DFT results

clean Ru(0001) surface, reaction HfCl4 → HfCl3* + Cl* at a full inhibitor layer of acetic acid (bound by AcOH → C2H3O2* + ½ H2; 7.6 per nm²), 1.57 nm² cell; optB88-vdW//r²SCAN+rVV10 (remark: not checked against measurements; the inhibitors move aside, over an unknown barrier); transition-state energy relative to the separated reactants 1.45 eV; ETS − EIS, with the adsorbed state as initial state (IS) 1.92 eV; transition-state destabilization by the inhibitor (positive if raised), inhibited minus uninhibited surface at their respective best sites 3.69 eV; reaction energy to the adsorbed products, relative to the separated reactants 0.96 eV
amorphous Si₃N₄ film surface with NH₂ and NH site densities of 4.3 and 4.3 nm⁻², respectively, reaction N-[C4H8O]* + HfI4 → N-HfI3* + [C4H8O]I* at a full inhibitor layer of butanal (bound by butanal → C4H8O*; 0.9 per nm²), 1.16 nm² cell; rev-vdW-DF2//r²SCAN+rVV10 (remark: not checked against measurements; an unconfirmed saddle; its edge-sharing tetrahedra may be unusually reactive; one patch of a glass that a learned potential made; the slab has a lower form); transition-state energy relative to the separated reactants -0.47 eV; ETS − EIS, with the adsorbed state as initial state (IS) 1.02 eV
amorphous Al₂O₃ film surface with an areal OH density of 7.2/nm², reaction O-H* + MoF6 → O-MoF5* + HF at a full inhibitor layer of bis(dimethylamino)dimethylsilane (bound by SiMe2(NMe2)2 + H* → SiC4H12N* + C2H7N; 1.8 per nm²), 1.11 nm² cell; rev-vdW-DF2//r²SCAN+rVV10 (remark: not checked against measurements; one patch of a glass that a learned potential made; the slab has a lower form; the top may be a constrained point on the way into the layer); transition-state energy relative to the separated reactants 0.15 eV; transition-state destabilization by the inhibitor (positive if raised), inhibited minus uninhibited surface at their respective best sites 0.99 eV
amorphous HfO₂ film surface with an areal OH density of 6.7/nm², reaction O-H* + Hf(MeCp)2Me(OMe) → O-Hf(MeCp)2Me* + MeOH (Hf(MeCp)2Me(OMe) = methoxo(methyl)bis(methylcyclopentadienyl)hafnium) at a full inhibitor layer of trimethoxy(propyl)silane (bound by Si(nPr)(OMe)3 + H* → SiC5H13O2* + CH4O; 2.5 per nm²), less one molecule per cell,, 1.19 nm² cell; r²SCAN+rVV10 (remark: not checked against measurements; from a constrained structure, not a true saddle; one patch of a glass that a learned potential made; the products lie above the transition state); transition-state energy relative to the separated reactants 0.51 eV; transition-state destabilization by the inhibitor (positive if raised), inhibited minus uninhibited surface at their respective best sites 1.22 eV
amorphous SiO2 with 4.1 OH per nm², reaction [CHO2]* + HfCp(NMe2)3 → NMe2* + [CHO2]Hf(C5H5)(NMe2)2 (HfCp(NMe2)3 = (cyclopentadienyl)tris(dimethylamido)hafnium) at a full inhibitor layer of HCOOH (bound by HCOOH + OH* → CHO2* + H2O; 4.1 per nm²), less one molecule per cell,, 1.45 nm² cell; optB88-vdW//r²SCAN+rVV10 (remark: not checked against measurements; from a constrained structure, not a true saddle; one patch of a glass that a learned potential made; the slab has a lower form); transition-state energy relative to the separated reactants -0.53 eV; ETS − EIS, with the adsorbed state as initial state (IS) 0.76 eV
bare TiN(100) slab, reaction [C4H7O]* + Ru(tmm)(CO)3 → [C4H7O]Ru(tmm)(CO)2* + CO (Ru(tmm)(CO)3 = tricarbonyl(trimethylenemethane)ruthenium) at a full inhibitor layer of butanal (bound by butanal → C4H7O* + ½ H2; 5.6 per nm²), less one molecule per cell,, 1.78 nm² cell; optB88-vdW//r²SCAN+rVV10 (remark: not checked against measurements; from a constrained structure, not a true saddle); transition-state energy relative to the separated reactants 1.61 eV; ETS − EIS, with the adsorbed state as initial state (IS) 2.26 eV
clean W(110) surface, reaction HfCp(NMe2)3 → Hf(C5H5)(NMe2)2* + NMe2* (HfCp(NMe2)3 = (cyclopentadienyl)tris(dimethylamido)hafnium) at a full inhibitor layer of pyrrole (bound by pyrrole → C4H4N* + ½ H2; 4.7 per nm²), 1.48 nm² cell; rev-vdW-DF2//r²SCAN+rVV10 (remark: not checked against measurements; a structure isn't fully relaxed; from a constrained structure, not a true saddle); transition-state energy relative to the separated reactants 4.49 eV; ETS − EIS, with the adsorbed state as initial state (IS) 5.42 eV; transition-state destabilization by the inhibitor (positive if raised), inhibited minus uninhibited surface at their respective best sites 6.87 eV
clean Cu(111) surface, reaction RuCp2 → C10H9Ru* + H* (by C-H scission; RuCp2 = bis(cyclopentadienyl)ruthenium) at a full inhibitor layer of aniline (bound by aniline → C6H6N* + ½ H2; 5.4 per nm²), less one molecule per cell,, 1.48 nm² cell; r²SCAN+rVV10 (remark: not checked against measurements; a higher saddle may lie on the way); transition-state energy relative to the separated reactants 2.77 eV; ETS − EIS, with the adsorbed state as initial state (IS) 3.38 eV; transition-state destabilization by the inhibitor (positive if raised), inhibited minus uninhibited surface at their respective best sites 2.55 eV
hydroxylated monoclinic ZrO2(-111), with 4.5 bridging OH per nm², reaction [C4H10O3P]H* + HfCl4 → [C4H10O3P]HfCl3* + HCl at a full inhibitor layer of butylphosphonic acid (bound by BuPO3H2 + OH* → PC4H10O3* + H2O; 4.5 per nm²), less one molecule per cell,, 1.33 nm² cell; HSE06-D3(BJ)//r²SCAN+rVV10 (remark: not checked against measurements; an unconfirmed saddle; the reference layer relaxed to a lower form); transition-state energy relative to the separated reactants -0.06 eV; ETS − EIS, with the adsorbed state as initial state (IS) 0.59 eV